Calculated properties

At the r²SCAN with HSE06 band edges level, Li on the Ca site in Al2 Ca1 F2 O8 Sr5 (Fmm2) (in the growth limit that most favours this defect) (remark: further charges may be stable) shows a formation energy in the +1 charge state with the Fermi level at the valence band maximum of 1.31 eV, a formation energy in the 0 charge state with the Fermi level at the valence band maximum of 1.28 eV and a formation energy in the -1 charge state with the Fermi level at the valence band maximum of 2.41 eV.